First-principles data

formula & system & functional & remark & result \\
\hline
amorphous Si$_{3}$N$_{4}$ surface with 4.3 F/nm² and 4.3 NH/nm² & etch step (*N)2(*NH)SiF + HF(g) + HF(g) → (*N)2SiF2···*NH2 + HF(g) (HF adding across the Si-N back bond (to *NH), with a second HF as the proton's relay), Si bound before reaction to one F (1.59 Å) and three N (1.69, 1.80 and 1.84 Å), 1.16 nm² in-plane cell & r2SCAN+rVV10 & not checked against measurements; one patch of a glass that a learned potential made; one site of one small amorphous model; the surface is metastable, as it has a lower form & total binding energy of the two coadsorbed reactants relative to the free molecules and surface (negative if bound) -1.18 eV \\
H/Ge(110) at a coverage of one H on every top-layer Ge atom & etch step (*Ge)Ge(OH)3 + H2O(g) + NH3(g) → *GeH + Ge(OH)4(g) + NH3(g) (H2O breaking the last Ge-Ge back bond, with NH3 as the proton's relay; once the site has reacted with 2 H2O), 1.36 nm² supercell & r2SCAN+rVV10 & not checked against measurements & total binding energy of the two coadsorbed reactants relative to the free molecules and surface (negative if bound) -1.02 eV \\
hydroxylated α-quartz SiO$_{2}$(0001) surface with a geminal silanol density of 9.7 OH/nm² & etch step (*O)2Si(OH)2 + HF(g) + MeOH(g) → (*O)2SiF(OH) + CH3OH(g) + H2O(g) (HF replacing OH, with MeOH as the proton's relay), surface unit cell of 1.44 nm² & rev-vdW-DF2//r2SCAN+rVV10 & not checked against measurements & total binding energy of the two co-adsorbed molecules before reaction (negative if bound) -1.12 eV; reaction energy from the separated reactants to the separated products 0.02 eV; minimum ΔE$_{rxn}$ over the sites sampled (separated reactants → separated products) -0.07 eV; final-state energy before desorption, relative to the separated reactants -0.97 eV; co-desorption energy of the two gaseous products 0.99 eV \\
Si$_{0.5}$Ge$_{0.5}$(100) terminated by Si(OH)–Ge(H) dimers, on alternate sides of the row & etch step (*Ge)(*GeH)(*Si)Si(OH) + HF(g) + HF(g) → (*Ge)(*GeH)(*Si)SiF + HF(g) + H2O(g) (HF replacing OH, with a second HF as the proton's relay), one Si at the site coordinated before the step to O at 1.66 Å, Si at 2.37 Å and Ge at 2.39 and 2.46 Å, 1.22 nm² simulation cell & rev-vdW-DF2//r2SCAN+rVV10 & not checked against measurements; one random arrangement of the alloy & total binding energy of the two co-adsorbed molecules before reaction (negative if bound) -1.07 eV; reaction energy from the separated reactants to the separated products -0.39 eV; final-state energy before desorption, relative to the separated reactants -1.16 eV; co-desorption energy of the two gaseous products 0.77 eV \\
amorphous Si$_{2}$N$_{2}$O surface bearing 1.7 NH$_{2}$ groups, 3.4 OH groups and 3.4 NH groups per square nanometer & etch step (*NH)2(*O)Si(OH) + HF(g) + H2O(g) → (*NH)2(*O)SiF + H2O(g) + H2O(g) (HF replacing OH, with H2O as the proton's relay), attack on the 1.62 Å bond of the Si with pre-reaction bonds to O (1.62, 1.66 Å) and N (1.70, 1.73 Å), in a cell of 1.18 nm² & r2SCAN+rVV10 & not checked against measurements; one patch of a glass that a learned potential made; one site of one small amorphous model; the surface is metastable, as it has a lower form & total binding energy of the two coadsorbed reactants relative to the free molecules and surface (negative if bound) -1.68 eV \\
H/Si(110) at a coverage of one H on every top-layer Si atom & etch step (*Si)Si(OH)3 + H2O(g) + H2O(g) → *SiH + H2O(g) + Si(OH)4(g) (H2O breaking the last Si-Si back bond, with a second H2O as the proton's relay; once the site has reacted with 2 H2O), 1.25 nm² supercell & HSE06-D3(BJ)//r2SCAN+rVV10 with a ωB97M-V cluster correction & not checked against measurements & total binding energy of the two coadsorbed reactants relative to the free molecules and surface (negative if bound) -0.95 eV \\
hydroxylated α-Al2O3(1-102), with 4.1 terminal OH and 4.1 bridging OH per nm² & etch step *Al + *OH + HF(g) + NH3(g) → *Al-F + H2O(g) + NH3(g) (HF turning OH into H2O, with NH3 as the proton's relay), 1.22 nm² cell & rev-vdW-DF2//r2SCAN+rVV10 & not checked against measurements & total binding energy of the two coadsorbed reactants relative to the free molecules and surface (negative if bound) -2.34 eV; reaction energy from separated reactants to separated products -0.21 eV; net energy change from separated reactants to separated products at the best site located -0.51 eV; adsorbed product complex energy with respect to the isolated reactants -2.75 eV \\
OH/H$_{2}$O-terminated GaN(0001) (3:1 ratio, one ligand on every top Ga) & etch step *Ga + *OH + HCl(g) + H2O(g) → *Ga-Cl + H2O(g) + H2O(g) (HCl turning OH into H2O, with H2O as the proton's relay), surface unit cell of 1.05 nm² & RPBE//r2SCAN+rVV10 & not checked against measurements; the polar slab has an unscreened field; the surface is metastable, as it has a lower form & total binding energy of the two co-adsorbed molecules before reaction (negative if bound) -0.39 eV; reaction energy from the separated reactants to the separated products -0.41 eV; minimum ΔE$_{rxn}$ over the sites sampled (separated reactants → separated products) -0.45 eV; final-state energy before desorption, relative to the separated reactants 0.30 eV; co-desorption energy of the two gaseous products -0.70 eV \\
hydroxylated rutile SnO2(110), with 4.7 terminal OH and 4.7 bridging OH per nm² & etch step *Sn + *OH + HCl(g) + H2O(g) → *Sn-Cl + H2O(g) + H2O(g) (HCl turning OH into H2O, with H2O as the proton's relay), 1.29 nm² supercell & rev-vdW-DF2//r2SCAN+rVV10 & not checked against measurements; sensitive to the slab's thickness & total binding energy of the two coadsorbed reactants relative to the free molecules and surface (negative if bound) -0.96 eV; reaction energy from separated reactants to separated products -0.35 eV; adsorbed product complex energy with respect to the isolated reactants -1.21 eV; energy to remove the two co-adsorbed product molecules to the gas phase 0.86 eV \\
fluorinated wurtzite ZnO (0001) surface carrying 5.6 bridging F atoms per nm² & etch step *ZnF2 + *O + HF(g) + HF(g) → *ZnF2-F + *O-H + HF(g), where F is shared with Zn and Zn (HF splitting its H-F bond over ZnF2 and O, with a second HF as the proton's relay), 1.08 nm² supercell & HSE06-D3(BJ)//r2SCAN+rVV10 & not checked against measurements; the polar slab has an unscreened field & total binding energy of the two coadsorbed reactants relative to the free molecules and surface (negative if bound) -1.78 eV; net energy change from separated reactants to separated products at the best site located -0.82 eV \\
fluorinated bixbyite Y$_{2}$O$_{3}$(111) at 9.3 F/nm² & etch step *YF2 + *O + HF(g) + H2O(g) → *YF2-F + *O-H + H2O(g) (HF splitting its H-F bond over YF2 and O, with H2O as the proton's relay), site Y initially bonded to O at 2.20, 2.22, 2.28, 2.33 Å and F at 2.29, 2.38 Å, 1.94 nm² cell & rev-vdW-DF2//r2SCAN+rVV10 & not checked against measurements; the surface has many forms, and lower ones may exist & total binding energy of the two coadsorbed reactants relative to the free molecules and surface (negative if bound) -1.15 eV; reaction energy from separated reactants to separated products -1.43 eV; adsorbed product complex energy with respect to the isolated reactants -1.99 eV; E$_{des}$ of the gaseous product 0.56 eV \\
amorphous HfO$_{2}$ with an OH coverage of 6.7 nm⁻² & etch step *Hf + *OH + HF(g) + NH3(g) → *Hf-F + H2O(g) + NH3(g) (HF turning OH into H2O, with NH3 as the proton's relay), surface unit cell of 1.19 nm² & ωB97M-V//r2SCAN+rVV10 & not checked against measurements; one patch of a glass that a learned potential made & total binding energy of the two co-adsorbed molecules before reaction (negative if bound) -1.34 eV; reaction energy from the separated reactants to the separated products 0.52 eV; minimum ΔE$_{rxn}$ over the sites sampled (separated reactants → separated products) -0.73 eV \\